{"compound": "cobalt pyrophosphate", "space_group": "P-1", "method": "r²SCAN+U", "magnetic moment [μB/atom]": 0.0}
{"compound": "CuNi9O10", "space_group": "P-1", "system": "at a temperature of 300 K", "method": "r²SCAN+U", "lattice thermal conductivity [W/(m K)]": 12, "isotopically pure lattice thermal conductivity [W/(m K)]": 12, "lattice thermal conductivity in 100 nm grains [W/(m K)]": 8.1, "lattice thermal diffusivity [mm²/s]": 3.3, "isochoric heat capacity [MJ/(m³ K)]": 3.68, "heat capacity weighted anharmonic linewidth percent of frequency": 2.1}